DFT results

At the DFT-r2SCAN level, KCuS2 (C2/c, No. 15) shows a formation energy per atom of -0.55 eV atom⁻¹.

According to r2SCAN+rVV10, HfPo2Te3(021) surface (Cmcm, No. 63) has a γ_surf of 0.25 J m-2.